a shorted capacitor of polar (Pca21) Hf0.5Zr0.5O2 (001) between Mo(110) electrodes, 8 cation planes thick, ordered alloy, bcc Mo strained to fit the film, abrupt single-domain model, polarization counted from cubic fluorite, with 1 O added for each outermost cation at its top interface, polarized away from the top interface, planes counted from the interface that the polarization points away from by r²SCAN+rVV10 (remark: not checked against measurements) -> mean cation Bader charge q_Bader in cation plane 1 2.65 e, mean cation Bader charge q_Bader in cation plane 2 2.67 e, mean cation Bader charge q_Bader in cation plane 3 2.67 e, mean cation Bader charge q_Bader in cation plane 4 2.67 e, mean cation Bader charge q_Bader in cation plane 5 2.67 e, mean cation Bader charge q_Bader in cation plane 6 2.67 e